Computed values

a mean-field microkinetic model on r2SCAN+rVV10//rev-vdW-DF2 (worse than guessing on published processes) predicts that nickel thermal ALD on the Ni(111) surface by alternating Ni(CO)4 and O3 pulses (doses: 10 Pa for 2 s then 100 Pa for 10 s, with 5 s purges) (remark: this model missed its lab check; the growth of metal is probably false, as such processes give oxides; the model has no sink for the precursor's carbon, so any that stays limits growth; saturation is unsure, as dense layers rebuild the surface; self-limited growth) has a net Ni growth per cycle (100 °C) of 5.1 atoms/nm². a mean-field microkinetic model on optB88-vdW//rev-vdW-DF2 (worse than guessing on published processes) gives thermal ALD of Ni2Si on Ni-terminated δ-Ni2Si(100) (axes b < a < c) from Ni(PF3)4, then SiH3Cl (doses: 10 Pa for 2 s then 100 Pa for 10 s, with 5 s purges) (remark: this model missed its lab check; growth from the precursor alone may be false; saturation is unsure, as dense layers rebuild the surface; unlimited, CVD-like growth from an endless supply of gas, off the film's composition, with solid SiP favoured; not yet steady) a net Ni growth per cycle (400 °C) of 0.69 atoms/nm² and a net Si growth per cycle (400 °C) of 1.4 atoms/nm². a mean-field microkinetic model on r2SCAN+rVV10//rev-vdW-DF2 (worse than guessing on published processes) predicts that thermal ALD of NiSi on Ni/Si-terminated NiSi(010) (axes b < a < c) from Ni(acac)2, then SiH2Cl2 (doses: 10 Pa for 2 s then 100 Pa for 10 s, with 5 s purges, acac: acetylacetonate) (remark: this model missed its lab check; the precursor already loosens a ligand as it lands; the model has no sink for the precursor's carbon, so any that stays limits growth; saturation is unsure, as dense layers rebuild the surface; no growth of NiSi, with solid SiO2 favoured; that may be false, as this functional puts deposition too far uphill) has a net Ni growth per cycle (200 °C) of 0.00 atoms/nm², a net Si growth per cycle (200 °C) of 0.00 atoms/nm², a net Ni growth per cycle (300 °C) of 0.00 atoms/nm², a net Si growth per cycle (300 °C) of 0.00 atoms/nm², a net Ni growth per cycle (400 °C) of 0.00 atoms/nm² and a net Si growth per cycle (400 °C) of 0.00 atoms/nm².